Task: estimate the PBEsol+U result for TaNb2VO10 (space group Pm) (-1% uniaxial strain along [010]) (remark: doubtful: the differences between the cells may be largely numerical noise or rounding).
Answer: hole conductivity effective mass (directional harmonic mean) 2.683 m_0

Task: estimate the DFT-PBEsol result for Ag₅Li₃ (space group P3m1, trigonal).
Answer: mean atomic volume 16 Å3/atom

Task: estimate the DFT-PBEsol result for scandium orthoaluminate (space group R3c, rhombohedral) (-2.4% uniaxial deformation along [0001]).
Answer: softest optical mode frequency at q = 0 (negative if unstable) 236.6 cm⁻¹, mean electronic dielectric constant ε∞ 4.289, n∞ (orientational average) 2.071 and birefringence (ne − no) -0.079

Task: estimate the WC result for a two-dimensional (2D) nanosheet of TaZrHf₂Se₈.
Answer: calculated energy gap 0.0 eV

Task: estimate the PBE+D3(BJ) result for PtSSe (space group C2/m) (+4.5% biaxial strain in the (010) plane, other dimensions held).
Answer: mean nearest-neighbour (NN) spacing 2.461 angstrom, shortest bond length from S to its first coordination sphere 2.424 angstrom and maximum first-shell S–neighbour separation r_max 2.439 angstrom

Q: What does DFT-PBE give for TiTaAl2 (space group Pmmm)?
A: The compression modulus is 137 GPa.

Task: estimate the DFT-PBEsol result for CoFeO₂ (space group P4/mmm, tetragonal) (+1.5% equibiaxial strain in (001)) (remark: not the ground state).
Answer: total magnetic moment per atom 1.7 μB/atom

Q: What does GLLB-SC give for disodium metasilicate (space group Cmc2₁, orthorhombic)?
A: The CBM effective mass is 0.54 m_0.

Q: What does DFT-PBE give for Li6HgO4 (space group P42/nmc)?
A: The CBM effective mass is 0.54 m_0.

Q: What does PW91 give for altaite (lead monotelluride) (+0.5% uniaxial deformation along [001])?
A: The calculated energy gap is 0.8 eV.
Experiment gives unstrained PbTe (rock salt, Fm-3m) a band gap of 0.31 eV (300 K).

Task: estimate the SCAN result for a two-dimensional (2D) nanosheet of NbBiSe₄.
Answer: work function φ 5.6 eV

Q: What does rigid-ion Morse (force field) give for Li₈GeO₆ (space group R3̄, rhombohedral) (+0.8% equibiaxial strain in (0001))?
A: The energy relative to the unstrained structure is 0.809 meV per atom and the average in-plane normal stress (+ tensile, − compressive) is 1.948 GPa.

Q: What does DFT-PBEsol give for GeSi₂O₆ (space group C222, orthorhombic)?
A: The enthalpy of formation is -2.4 eV/atom.

Q: What does DFT-PBE give for DyTlSeTe (space group R3m)?
A: The total magnetic moment per atom is 1.2 μB/atom.

Task: estimate the PBE+D4 result for Hg2Zn2SeTe3 (space group Pm) (+1% biaxial strain in the (001) plane).
Answer: calculated energy gap 0.0 eV

Q: What does DFT-PBE give for a two-dimensional (2D) nanosheet of GeInSbTe₄?
A: The density of states at the Fermi energy is 0.346 states/eV per atom and the mean in-plane stiffness (2D Young's modulus) is 56.99 N/m.